Calculated properties

HSE06 run on K2HfH6 (#189), Rb dopant on a K site, 1 of 12 replaced finished: lattice constant a = 6.368 Å, lattice constant c = 3.272 Å, mean distance from the doped site to its 9 nearest neighbours = 2.762 Å, change in volume per atom = 0.937 %
HSE06 run on Ge2SSe (P3m1), Bi substituting for Se, 1 in 9 finished: density of states within about 0.4 eV of the Fermi level = 0.097 states/eV per atom
MVS run on Sb2S3 (P-1), sheet, 1 layer finished: computed band gap = 2.88 eV [expt.: bulk Sb2S3 (Pnma): band gap 1.78 eV (298 K, direct)]
HSE12s run on U2W (#139), (100) face, 5.1 Å thick film finished: work function = 3.16 eV
HSE06 run on YCuSTe (#14), (010) face, 11.0 Å thick film finished: ionization potential = 5.62 eV
optB88-vdW run on Mg3RhAg (Cmcm), neutral Rh vacancy, 30-atom cell, from the pure elements (remark: doubtful: it includes the strain energy of another functional's geometry) finished: defect formation energy = 1.15 eV
r²SCAN run on ZrMo4 (#87), (100) face, 10.7 Å thick film finished: density of states within about 0.2 eV of the Fermi level = 0.840 states/eV per atom
MACE-MPA-0 (machine-learned potential) run on NaBa3SrTa3O12 (#166) finished: volume = 14.5 Å³ per atom
MS-B86bl run on SnGe3 (#8), P dopant on a Ge site (site 4 of 12), 1 of 36 replaced (remark: doubtful: it includes the strain energy of another functional's geometry) finished: substitution energy = 0.61 eV
HSE06 run on A15 Ta3Sn, Mo dopant on a Sn site, 1 of 8 replaced finished: density of states within about 0.4 eV of the Fermi level = 0.725 states/eV per atom
r²SCAN run on Ca3Ni4In4 (#217), (001) face, 11.5 Å thick film finished: density of states within about 0.2 eV of the Fermi level = 0.617 states/eV per atom
HISS run on LaCoN3 (#12), (010) face, 6.0 Å thick film finished: ionization potential = 3.29 eV
HSE06 run on Cu2CdGeS3Te (Cm) finished: computed band gap = 1.26 eV
PBEsol run on Ca2Au2PSb (#156) finished: elastic constant C33 = 55.23 GPa, elastic constant C44 = 29.53 GPa, Poisson's ratio (Hill average) = 0.281, longitudinal speed of sound in a polycrystal = 3.614 km/s, transverse speed of sound in a polycrystal = 1.993 km/s, elastic Debye temperature = 234.7 K
HSE06@PBE run on AlSe (P63mc) finished: computed band gap = 1.84 eV
r²SCAN run on HfCoGe (P-62c), neutral Ge-on-Co antisite (next to 3 Ge and 6 Hf), 36-atom cell finished: density of states within about 0.4 eV of the Fermi level = 0.335 states/eV per atom
HSE06 run on SbSe2, Si dopant on a Sb site in a sheet, 1 of 12 replaced finished: work function = 5.45 eV
PBEsol run on Ni5Cu4 (I4/mmm), (001) surface, 5.2 Å film finished: surface energy = 2.34 J/m²
PBEsol run on Ni4Au3 (#139), (100) face, 6.9 Å thick film finished: density of states within about 0.2 eV of the Fermi level = 1.474 states/eV per atom, spin polarisation near the Fermi level = -71.36 %, largest spin moment on one atom = 0.722 μB
SOGGA run on Sc2Pd2Ag (#127), (100) face, 7.3 Å thick film (remark: doubtful) finished: density of states within about 0.2 eV of the Fermi level = 0.941 states/eV per atom
MACE-MPA-0 (machine-learned potential) run on AgZnBi (#12), Cu dopant on a Zn site, 1 of 8 replaced finished: substitution energy = 0.01 eV
PET-OMAD-S (machine-learned potential) run on PtSiS (Pca21), (100) surface, 8.6 Å film finished: surface energy = 1.32 J/m²
HSE06 run on Ga5Al3P8 (#6) finished: computed widest gap near the Fermi level = 2.237 eV, computed gap between filled and empty levels = 2.237 eV
LDA run on TlCrVI6 (#149), (11-20) face, 3.5 Å thick film finished: net moment = 0.67 μB per atom